## HfFeRhTl (space group F-43m)
MACE-MPA-0 (machine-learned potential) results
lowest optical-branch frequency at the BZ center (negative for an imaginary mode): 118.2 cm^-1